Computed values

Cl-covered Si(111) with one Cl adsorbed on each first-layer Si atom, recoil ejection of Cl from the surface, kick 25° from the outward normal at a random open azimuth to the Cl atom, which has 1 Cl-Si bond to the surface and is outermost, 1.15 nm² cell at 0 K
functional: r2SCAN molecular dynamics
remark: this method missed its lab check on differences between elements' cohesive energies; from the kinematics of one elastic head-on hit from behind, so not a sputtering threshold
minimum He ion energy to give the threshold recoil: 14.3 eV
minimum Ne ion energy to give the threshold recoil: 5.65 eV
minimum Ar ion energy to give the threshold recoil: 5.25 eV
minimum Kr ion energy to give the threshold recoil: 6.26 eV
minimum Xe ion energy to give the threshold recoil: 7.81 eV
minimum electron energy to give the threshold recoil: 78.4 keV

fluorinated α-Al2O3(0001), with 5.1 terminal F and 5.1 bridging F per nm², recoil ejection of F from the surface, fluorine at the very top of the slab, attached through 1 F–Al bond, recoiling perpendicularly outward, 0 K, 1.37 nm² cell
functional: r2SCAN molecular dynamics
remark: not checked against measurements; from the kinematics of one elastic head-on hit from behind, so not a sputtering threshold
minimum He ion energy to give the threshold recoil: 13.9 eV
minimum Ne ion energy to give the threshold recoil: 8.02 eV
minimum Ar ion energy to give the threshold recoil: 9.17 eV
minimum Kr ion energy to give the threshold recoil: 13.3 eV
minimum Xe ion energy to give the threshold recoil: 18.1 eV
minimum electron energy to give the threshold recoil: 65.2 keV

Si0.5Ge0.5(100)-(2×1), with one H on each dimer atom, then modified (H replaced by F: 0.8 per nm²), recoil ejection of F from the surface, F bonded to 1 surface Si atom and 0.06 Å lower than the highest atom, initial velocity along the outward normal, 1.22 nm² supercell, T = 0 K
functional: r2SCAN molecular dynamics
remark: not checked against measurements; from the kinematics of one elastic head-on hit from behind, so not a sputtering threshold
minimum He ion energy to give the threshold recoil: 11.6 eV
minimum Ne ion energy to give the threshold recoil: 6.65 eV
minimum Ar ion energy to give the threshold recoil: 7.61 eV
minimum Kr ion energy to give the threshold recoil: 11.0 eV
minimum Xe ion energy to give the threshold recoil: 15.0 eV
minimum electron energy to give the threshold recoil: 54.6 keV

clean Cu(111) surface after addition of 4.6 F/nm², recoil ejection of F from the surface, 0.66 nm² slab at 0 K, outermost F launched along the outward normal, 3 bonds to substrate Cu
functional: r2SCAN molecular dynamics
remark: this method missed its lab check on differences between elements' cohesive energies; the fragment may still share charge with the slab where its flight was stopped; from the kinematics of one elastic head-on hit from behind, so not a sputtering threshold
minimum He ion energy to give the threshold recoil: 7.23 eV
minimum Ne ion energy to give the threshold recoil: 4.16 eV
minimum Ar ion energy to give the threshold recoil: 4.76 eV
minimum Kr ion energy to give the threshold recoil: 6.90 eV
minimum Xe ion energy to give the threshold recoil: 9.41 eV
minimum electron energy to give the threshold recoil: 34.8 keV

Mo(110), with half a layer of O in threefold hollows (2×1), recoil ejection of Mo from the surface, kick along the outward normal to the Mo atom, which has 10 Mo-Mo and 1 Mo-O bonds to the surface and lies 1.20 Å below the highest atom, 1.12 nm² cell at 0 K
functional: r2SCAN molecular dynamics
remark: this method missed its lab check on differences between elements' cohesive energies; it probably has to squeeze past another atom; from the kinematics of one elastic head-on hit from behind, so not a sputtering threshold
minimum He ion energy to give the threshold recoil: 58.6 eV
minimum Ne ion energy to give the threshold recoil: 15.7 eV
minimum Ar ion energy to give the threshold recoil: 10.8 eV
minimum Kr ion energy to give the threshold recoil: 9.05 eV
minimum Xe ion energy to give the threshold recoil: 9.23 eV
minimum electron energy to give the threshold recoil: 304 keV

Ge(100)-(2×1), with one Cl on each dimer atom, recoil ejection of Cl from the surface, kick along the outward normal to the Cl atom, which has 1 Cl-Ge bond to the surface and is outermost, 1.28 nm² cell at 0 K
functional: r2SCAN molecular dynamics
remark: this method missed its lab check on differences between elements' cohesive energies; from the kinematics of one elastic head-on hit from behind, so not a sputtering threshold
minimum He ion energy to give the threshold recoil: 10.9 eV
minimum Ne ion energy to give the threshold recoil: 4.30 eV
minimum Ar ion energy to give the threshold recoil: 3.99 eV
minimum Kr ion energy to give the threshold recoil: 4.76 eV
minimum Xe ion energy to give the threshold recoil: 5.94 eV
minimum electron energy to give the threshold recoil: 60.7 keV

initially bare TiN(100), then modified (added Cl: 1.4 per nm²), recoil ejection of Cl from the surface, kick along the outward normal to the Cl atom, which has 1 Cl-Ti bond to the surface and is outermost, 0.71 nm² cell at 0 K
functional: r2SCAN molecular dynamics
remark: not checked against measurements; the fragment may still share charge with the slab where its flight was stopped; from the kinematics of one elastic head-on hit from behind, so not a sputtering threshold
minimum He ion energy to give the threshold recoil: 11.9 eV
minimum Ne ion energy to give the threshold recoil: 4.70 eV
minimum Ar ion energy to give the threshold recoil: 4.36 eV
minimum Kr ion energy to give the threshold recoil: 5.20 eV
minimum Xe ion energy to give the threshold recoil: 6.49 eV
minimum electron energy to give the threshold recoil: 65.9 keV

bare α-quartz SiO2(0001), closed by siloxane bridges, recoil ejection of O from the surface, kick 50° from the outward normal at a random open azimuth to the O atom, which has 2 O-Si bonds to the surface and is outermost, 1.44 nm² cell at 0 K
functional: r2SCAN molecular dynamics
remark: not checked against measurements; from the kinematics of one elastic head-on hit from behind, so not a sputtering threshold
minimum He ion energy to give the threshold recoil: 18.4 eV
minimum Ne ion energy to give the threshold recoil: 11.9 eV
minimum Ar ion energy to give the threshold recoil: 14.4 eV
minimum Kr ion energy to give the threshold recoil: 21.8 eV
minimum Xe ion energy to give the threshold recoil: 30.4 eV
minimum electron energy to give the threshold recoil: 79.5 keV

fluorinated MgO(111), with 13.1 bridging F per nm², recoil ejection of F from the surface, kick along the outward normal to the F atom, which has 3 F-Mg bonds to the surface and is outermost, 0.91 nm² cell at 0 K
functional: r2SCAN molecular dynamics
remark: not checked against measurements; the fragment may still share charge with the slab where its flight was stopped; from the kinematics of one elastic head-on hit from behind, so not a sputtering threshold
minimum He ion energy to give the threshold recoil: 15.7 eV
minimum Ne ion energy to give the threshold recoil: 9.02 eV
minimum Ar ion energy to give the threshold recoil: 10.3 eV
minimum Kr ion energy to give the threshold recoil: 15.0 eV
minimum Xe ion energy to give the threshold recoil: 20.4 eV
minimum electron energy to give the threshold recoil: 72.8 keV

bare α-MoO3(010), recoil ejection of O from the surface, kick along the outward normal to the O atom, which has 1 O-Mo bond to the surface and is outermost, 1.29 nm² cell at 0 K
functional: r2SCAN molecular dynamics
remark: not checked against measurements; may be a few % off, from the pseudopotentials; from the kinematics of one elastic head-on hit from behind, so not a sputtering threshold
minimum He ion energy to give the threshold recoil: 11.3 eV
minimum Ne ion energy to give the threshold recoil: 7.34 eV
minimum Ar ion energy to give the threshold recoil: 8.87 eV
minimum Kr ion energy to give the threshold recoil: 13.5 eV
minimum Xe ion energy to give the threshold recoil: 18.7 eV
minimum electron energy to give the threshold recoil: 50.3 keV

fluorinated monoclinic HfO2(001), with 7.6 bridging F per nm², recoil ejection of F from the surface, kick 25° from the outward normal at a random open azimuth to the F atom, which has 2 F-Hf bonds to the surface and is outermost, 1.06 nm² cell at 0 K
functional: r2SCAN molecular dynamics
remark: not checked against measurements; the fragment may still share charge with the slab where its flight was stopped; from the kinematics of one elastic head-on hit from behind, so not a sputtering threshold
minimum He ion energy to give the threshold recoil: 16.6 eV
minimum Ne ion energy to give the threshold recoil: 9.58 eV
minimum Ar ion energy to give the threshold recoil: 11.0 eV
minimum Kr ion energy to give the threshold recoil: 15.9 eV
minimum Xe ion energy to give the threshold recoil: 21.7 eV
minimum electron energy to give the threshold recoil: 77.0 keV

Al(100) without adsorbates, recoil ejection of Al from the surface, kick along the outward normal to the Al atom, which has 8 Al-Al bonds to the surface and is outermost, 1.27 nm² cell at 0 K
functional: r2SCAN molecular dynamics
remark: this method missed its lab check on differences between elements' cohesive energies; from the kinematics of one elastic head-on hit from behind, so not a sputtering threshold
minimum He ion energy to give the threshold recoil: 9.61 eV
minimum Ne ion energy to give the threshold recoil: 4.42 eV
minimum Ar ion energy to give the threshold recoil: 4.50 eV
minimum Kr ion energy to give the threshold recoil: 5.87 eV
minimum Xe ion energy to give the threshold recoil: 7.65 eV
minimum electron energy to give the threshold recoil: 50.7 keV

clean Ru(0001) surface after addition of 4.0 H/nm², recoil ejection of H from the surface, 0.76 nm² slab at 0 K, outermost H launched along the outward normal, 3 bonds to substrate Ru
functional: r2SCAN molecular dynamics
remark: this method missed its lab check on differences between elements' cohesive energies; from the kinematics of one elastic head-on hit from behind, so not a sputtering threshold
minimum He ion energy to give the threshold recoil: 4.71 eV
minimum Ne ion energy to give the threshold recoil: 16.7 eV
minimum Ar ion energy to give the threshold recoil: 31.5 eV
minimum Kr ion energy to give the threshold recoil: 64.4 eV
minimum Xe ion energy to give the threshold recoil: 100 eV
minimum electron energy to give the threshold recoil: 1.39 keV

one-layer-thick 2D MoS2, recoil ejection of S from the surface, 1.40 nm² slab at 0 K, outermost S launched along the outward normal, 3 bonds to substrate Mo
functional: r2SCAN molecular dynamics
remark: not checked against measurements; from the kinematics of one elastic head-on hit from behind, so not a sputtering threshold
minimum He ion energy to give the threshold recoil: 16.1 eV
minimum Ne ion energy to give the threshold recoil: 6.70 eV
minimum Ar ion energy to give the threshold recoil: 6.43 eV
minimum Kr ion energy to give the threshold recoil: 7.93 eV
minimum Xe ion energy to give the threshold recoil: 10.1 eV
minimum electron energy to give the threshold recoil: 85.6 keV

bare Au(111), recoil ejection of Au from the surface, kick along the outward normal to the Au atom, which has 9 Au-Au bonds to the surface and is outermost, 0.87 nm² cell at 0 K
functional: r2SCAN molecular dynamics
remark: this method missed its lab check on differences between elements' cohesive energies; from the kinematics of one elastic head-on hit from behind, so not a sputtering threshold
minimum He ion energy to give the threshold recoil: 56.3 eV
minimum Ne ion energy to give the threshold recoil: 13.0 eV
minimum Ar ion energy to give the threshold recoil: 7.84 eV
minimum Kr ion energy to give the threshold recoil: 5.25 eV
minimum Xe ion energy to give the threshold recoil: 4.58 eV
minimum electron energy to give the threshold recoil: 304 keV

bare amorphous InGaZnO4, recoil ejection of O from the surface, kick along the outward normal to the O atom, which has 1 O-In and 1 O-Ga bonds to the surface and is outermost, 1.16 nm² cell at 0 K
functional: r2SCAN molecular dynamics
remark: not checked against measurements; a learned potential made the glass; from the kinematics of one elastic head-on hit from behind, so not a sputtering threshold
minimum He ion energy to give the threshold recoil: 9.15 eV
minimum Ne ion energy to give the threshold recoil: 5.94 eV
minimum Ar ion energy to give the threshold recoil: 7.17 eV
minimum Kr ion energy to give the threshold recoil: 10.9 eV
minimum Xe ion energy to give the threshold recoil: 15.1 eV
minimum electron energy to give the threshold recoil: 41.1 keV

clean In0.5Ga0.5As(110) surface, recoil ejection of As from the surface, kick along the outward normal to the As atom, which has 2 As-In and 1 As-Ga bonds to the surface and is outermost, 1.46 nm² cell at 0 K
functional: r2SCAN molecular dynamics
remark: not checked against measurements; from the kinematics of one elastic head-on hit from behind, so not a sputtering threshold
minimum He ion energy to give the threshold recoil: 35.7 eV
minimum Ne ion energy to give the threshold recoil: 10.3 eV
minimum Ar ion energy to give the threshold recoil: 7.57 eV
minimum Kr ion energy to give the threshold recoil: 6.89 eV
minimum Xe ion energy to give the threshold recoil: 7.42 eV
minimum electron energy to give the threshold recoil: 197 keV